Formula & Symmetry & System & Method & Remark & Result \\
\hline
alamosite (lead(II) metasilicate) & - & neutral vacancy on the Pb sublattice (VPb) (site 3 of 3), 60-atom cell, μ$_i$ = μ$_i$(pure element) & DFT (PBEsol) & - & formation enthalpy 4.32 eV \\
HfW$_2$TiO$_8$ & Immm & - & HSE06 hybrid DFT & - & DOS near E$_F$ (about ±0.4 eV) 0.159 states/eV per atom \\
CdHgSSe & Pm & Cd-site Au (AuCd) (site 1 of 2), on 1 of 8 sublattice sites & DFT-LDA & doubtful: it includes the strain energy of another functional's geometry & ΔE$_{sub}$ 2.08 eV \\
Sr$_2$CaPbSe$_4$ & P2/m & - & DD-r²SCANH & - & computed VBM–CBM gap 3.33 eV \\
In$_2$Al$_2$PAs$_3$ & P3m1 & neutral As antisite on the In site (AsIn) (site 2 of 2), 32-atom cell, μ$_i$ = μ$_i$(pure element) & r2SCAN meta-GGA & - & formation enthalpy 1.82 eV \\
SrCaNI & R$\bar{3}$m & - & r2SCAN meta-GGA & - & computed smallest valence-to-conduction band gap at the same k-point 2.495 eV \\
Zr$_3$Ta$_2$AlC$_2$ & P3m1 & (11$\bar{2}$0)-oriented surface, film thickness 6.3 Å & HISS & - & electron work function 3.21 eV \\
Pt$_9$Sn$_2$Bi & P4/mmm & neutral Bi antisite on the Pt site (BiPt) (site 4 of 4), 24-atom host supercell & r²SCAN+SOC & - & DOS near E$_F$ (about ±0.4 eV) 0.516 states/eV per atom \\
Sn2HgS3 & I4/mmm & neutral Sn-on-S antisite (next to 4 Hg and 2 Sn), 30-atom cell, from the pure elements & DFT (PBEsol) & - & formation enthalpy 0.09 eV \\
Sn$_2$Si$_9$C & P3m1 & neutral vacancy on the Si sublattice (VSi) (site 1 of 9), 36-atom host supercell & r²SCAN+SOC & doubtful: a label or description may not fit the structure that was computed & DOS near E$_F$ (about ±0.4 eV) 0.143 states/eV per atom \\
WNiIrCo & Ama2 & - & r2SCAN meta-GGA & - & total magnetic moment per atom 0.39 μ_B/atom \\
Ti4V2C3N3 & P3m1 & neutral C-on-N antisite (site 2 of 3), 48-atom cell & GAM & doubtful: the cells may differ in a second way, such as a distortion that only some of them made, so their differences needn't come from the stated change & DOS near E$_F$ (about ±0.4 eV) 0.445 states/eV per atom \\